Computed values

## MoMnFe (space group Imma)
r²SCAN results
Mo 4d projected DOS at the Fermi level (states/eV per Mo atom): 0.92
Mn 3d projected DOS at the Fermi level (states/eV per Mn atom): 0.64
Fe 3d projected DOS at the Fermi level (states/eV per Fe atom): 0.87

## intermetallic Nb6MoNi (space group I4/mmm, tetragonal)
r²SCAN results
Nb 4d projected DOS at the Fermi level (states/eV per Nb atom): 0.64
Mo 4d projected DOS at the Fermi level (states/eV per Mo atom): 0.53
Ni 3d projected DOS at the Fermi level (states/eV per Ni atom): 0.48

## Ca2Rh4ZnGa3 (space group P-4m2)
r²SCAN results
Ca 3d projected DOS at the Fermi level (states/eV per Ca atom): 0.16
Rh 4d projected DOS at the Fermi level (states/eV per Rh atom): 0.33
Zn 3d projected DOS at the Fermi level (states/eV per Zn atom): 0.011
Ga 4s projected DOS at the Fermi level (states/eV per Ga atom): 0.058
Ga 4p projected DOS at the Fermi level (states/eV per Ga atom): 0.31

## intermetallic GdAu (space group Cmcm, orthorhombic)
r²SCAN results
Gd 5d projected DOS at the Fermi level (states/eV per Gd atom): 0.82
Gd 4f projected DOS at the Fermi level (states/eV per Gd atom): 0.055
Au 5d projected DOS at the Fermi level (states/eV per Au atom): 0.042